Calculated properties

Q: What does DFT (r2SCAN) give for ordered CsAuI2.5Cl0.5 (I4mm) (remark: doubtful: it includes the strain energy of another functional's geometry)?
A: The alloy formation enthalpy from the I4/mmm parent compounds CsAuCl3 and CsAuI3 is 2.839 meV/atom.